{"compound": "InSe (indium monoselenide)", "space_group": "C2/m, No. 12", "system": "(100) in-plane biaxial strain of -1.5%", "method": "rVV10", "remark": "doubtful: it relaxed to a cell whose proportions differ from the given one's by over 8%", "V/N [Å³ per atom]": 27.3}
{"compound": "Sr3BiO", "space_group": "Pm-3m, No. 221", "method": "LDA", "V/N [Å³ per atom]": 25.7}